gamma2-Al$_8$Mn$_5$(10$\bar{1}$1) slab in R3m, outermost layer Mn$_2$Al, subsurface MnAl$_2$ and, on the other side, outermost layer Al, subsurface 2 Al by r2SCAN → surface energy averaged over both terminations 1.37 J m⁻², mean direction-averaged surface stress (tensile positive) 1.0 N/m
trigonal BiMg$_3$Sb(01$\bar{1}$1) slab in P3m1, outermost layer Bi, subsurface Mg and, on the other side, outermost layer Sb, subsurface Mg by r²SCAN+rVV10 → surface energy averaged over both terminations 0.64 J m⁻², mean direction-averaged surface stress (tensile positive) -0.1 N/m
Ba2MnPd3Sb4 in P-4m2, (001) surface, ending in half a plane of Ba over Sb and, on the other side, ending in half a plane of Ba over Pd by r²SCAN+rVV10 → surface energy averaged over both terminations 1.06 J m⁻², mean direction-averaged surface stress (tensile positive) -0.2 N/m
BaZnGa2Si in Imm2, (112) surface, ending in Ga over BaZnGa and, on the other side, ending in Si over BaZnGa by r2SCAN → surface energy averaged over both terminations 0.74 J m⁻², mean direction-averaged surface stress (tensile positive) 1.4 N/m
orthorhombic Pt$_5$Ba$_8$(011) slab in Amm2, outermost layer Ba, subsurface Ba and Pt and, on the other side, outermost layer BaPt, subsurface Pt by r2SCAN → surface energy averaged over both terminations 0.38 J m⁻², mean direction-averaged surface stress (tensile positive) 0.4 N/m
hexagonal ordered Hf$_{0.5}$Zr$_{0.5}$Sb$_{0.5}$P$_{0.5}$(10$\bar{1}$1) slab in P6$_3$mc, outermost layer Zr, subsurface P and, on the other side, outermost layer Sb, subsurface Zr and P by r2SCAN → surface energy averaged over both terminations 1.45 J m⁻², mean direction-averaged surface stress (tensile positive) 0.9 N/m
hexagonal In$_3$AuYb$_3$Ge$_2$(11$\bar{2}$0) slab in P$\bar{6}$2m, outermost layer 2 In, subsurface AuGe$_2$ and, on the other side, outermost layer In, subsurface 2 Yb by r2SCAN → surface energy averaged over both terminations 0.93 J m⁻², mean direction-averaged surface stress (tensile positive) 0.8 N/m
Ag2InGaS4 in I-4, (101) surface, ending in Ag over S and, on the other side, ending in S over Ga by r2SCAN → surface energy averaged over both terminations 0.43 J m⁻², mean direction-averaged surface stress (tensile positive) 0.0 N/m